Calculations on Ba2CuNiO4 (space group C2/m) (under biaxial strain of -3% in the (001) plane, other dimensions fixed) with SevenNet-l3i5+D3(BJ) (machine-learned potential) (remark: without LO-TO splitting) yield a top zone-centre optical mode of 601 cm^-1. With HSE, we obtain for TiMoPd (space group P4/nmm) (on the lattice of VMoPd) (remark: without LO-TO splitting) a top zone-centre optical mode of 315 cm^-1. Calculations on Zn3InAlS6 (space group R3m) with rVV10 (remark: without LO-TO splitting) yield a top zone-centre optical mode of 397 cm^-1. Calculations on Rb4IrO4 (space group C2/m) with GGA-PBEsol (remark: without LO-TO splitting) yield a top zone-centre optical mode of 695 cm^-1.